Formula; System; Theory; Result
gaseous V(OMe)4⁻; triplet, anion of: tetramethoxovanadium; ωB97X-D3(BJ); "Hirshfeld charge on the V atom 0.45 e; Hirshfeld charge on each methoxo ligand -0.36 e; Hirshfeld spin population on the V atom 1.78; Hirshfeld spin population on each methoxo ligand 0.06"
gaseous VEtCl3; name: trichloro(ethyl)vanadium; ωB97X-D3(BJ); "Hirshfeld charge on the V atom 0.36 e; Hirshfeld charge on the ethyl ligand 0.01 e; least positive Hirshfeld charge on one Cl atom -0.14 e; most positive Hirshfeld charge on one Cl atom -0.11 e; Hirshfeld spin population on the V atom 0.98; Hirshfeld spin population on the ethyl ligand -0.04"
gaseous VO(NH2)3⁻; doublet, anion of: triamidooxovanadium; ωB97X-D3(BJ); "Hirshfeld charge on the V atom 0.34 e; Hirshfeld charge on the O atom -0.48 e; least positive Hirshfeld charge on one amido ligand -0.30 e; most positive Hirshfeld charge on one amido ligand -0.26 e; Hirshfeld spin population on the V atom 0.96; Hirshfeld spin population on the O atom -0.04"
gaseous VCl; name: vanadium monochloride; ωB97X-D3(BJ); "Hirshfeld charge on the V atom 0.33 e; Hirshfeld charge on the Cl atom -0.33 e; Hirshfeld spin population on the V atom 3.91; Hirshfeld spin population on the Cl atom 0.09"
gaseous V(O)H; name: hydridooxovanadium; ωB97X-D3(BJ); "Hirshfeld charge on the V atom 0.56 e; Hirshfeld charge on the O atom -0.38 e; Hirshfeld charge on the H atom -0.19 e; Hirshfeld spin population on the V atom 2.14; Hirshfeld spin population on the O atom -0.14; Hirshfeld spin population on the H atom 0.00"
gaseous VO⁻; triplet, anion of: vanadium monoxide; ωB97X-D3(BJ); "Hirshfeld charge on the V atom -0.51 e; Hirshfeld charge on the O atom -0.49 e; Hirshfeld spin population on the V atom 2.12; Hirshfeld spin population on the O atom -0.12"
gaseous VI2; name: vanadium diiodide; ωB97X-D3(BJ); "Hirshfeld charge on the V atom 0.36 e; Hirshfeld charge on each I atom -0.18 e; Hirshfeld spin population on the V atom 2.98; Hirshfeld spin population on each I atom 0.01"
gaseous VBr3⁻; quartet, anion of: vanadium tribromide; ωB97X-D3(BJ); "Hirshfeld charge on the V atom 0.14 e; Hirshfeld charge on each Br atom -0.38 e; Hirshfeld spin population on the V atom 2.82; Hirshfeld spin population on each Br atom 0.06"
gaseous VCl3(OEt)⁻; triplet, anion of: trichloro(ethoxo)vanadium; ωB97X-D3(BJ); "Hirshfeld charge on the V atom 0.29 e; Hirshfeld charge on each Cl atom -0.33 e; Hirshfeld charge on the ethoxo ligand -0.29 e; Hirshfeld spin population on the V atom 1.81; Hirshfeld spin population on each Cl atom 0.06; Hirshfeld spin population on the ethoxo ligand 0.04"
gaseous VMe2; name: dimethylvanadium; ωB97X-D3(BJ); "Hirshfeld charge on the V atom 0.46 e; Hirshfeld charge on each methyl ligand -0.23 e; Hirshfeld spin population on the V atom 2.97; Hirshfeld spin population on each methyl ligand 0.02"
gaseous V(NMe2)⁻; quartet, anion of: (dimethylamido)vanadium; ωB97X-D3(BJ); "Hirshfeld charge on the V atom -0.57 e; Hirshfeld charge on the dimethylamido ligand -0.43 e; Hirshfeld spin population on the V atom 2.97; Hirshfeld spin population on the dimethylamido ligand 0.03"
gaseous VBr2⁻; quintet, anion of: vanadium dibromide; ωB97X-D3(BJ); "Hirshfeld charge on the V atom -0.10 e; Hirshfeld charge on each Br atom -0.45 e; Hirshfeld spin population on the V atom 3.85; Hirshfeld spin population on each Br atom 0.08"